Simulation summary

* NiPdZr₂ (space group P4/mmm): DFT-PBEsol E_f -0.48 eV per atom
* PbMgCdSn2S5 (space group Amm2): DFT-PBE mass density 5.203 g/cc, average distance from each atom to its closest neighbor 2.663 Å, lattice parameter a 5.745 Å, unit-cell parameter b 5.765 Å, cell parameter along the c axis 28.59 Å